Crystal & Case & Method & Remark & Result \\
\hline
amorphous Si₃N₄ with 4.3 NH₂ and 4.3 NH per 100 Å² of surface & reaction [C5HF6O2]* + Ru(tmm)(CO)3 → [C5HF6O2]Ru(tmm)(CO)2* + CO (Ru(tmm)(CO)3 = tricarbonyl(trimethylenemethane)ruthenium) at a full inhibitor layer of hexafluoroacetylacetone (enol) (bound by Hhfac + NH2* → C5HO2F6* + NH3; 1.7 per nm²), at a gas pressure of 10 Pa, in a 1.16 nm² simulation cell & transition-state theory on optB88-vdW//r²SCAN+rVV10 & not checked against measurements; its edge-sharing tetrahedra may be unusually reactive; one patch of a glass that a learned potential made; the slab has a lower form; with estimated vibrations & Arrhenius activation energy of the reaction from the adsorbed state at 250 °C 2.03 eV; common logarithm of the forward reaction rate coefficient (per second, from the adsorbed state) at 250 °C -6.1; base-10 logarithm of the reverse rate coefficient in s⁻¹ at 250 °C 9.9; log10 of the reactive sticking probability at 250 °C -18.1 \\
amorphous Al2O3 with 7.2 OH per nm² & reaction [C5HF6O2]* + Mo(CO)6 → [C5HF6O2]Mo(CO)5* + CO at a full inhibitor layer of hexafluoroacetylacetone (enol) (bound by Hhfac + OH* → C5HO2F6* + H2O; 2.7 per nm²), 1.11 nm² cell, gas at 10 Pa & transition-state theory on r²SCAN+rVV10 & not checked against measurements; from a constrained structure, not a true saddle; one patch of a glass that a learned potential made; the slab has a lower form; with estimated vibrations & Arrhenius activation energy of the reaction from the adsorbed state at 250 °C 1.99 eV; base-10 logarithm of the Arrhenius A factor for reaction from the adsorbed precursor state in s⁻¹ at 250 °C 12.3; common logarithm of the forward reaction rate coefficient (per second, from the adsorbed state) at 250 °C -6.9; base-10 logarithm of the reverse rate coefficient in s⁻¹ at 250 °C 7.7; log10 of the reactive sticking probability at 250 °C -19.1 \\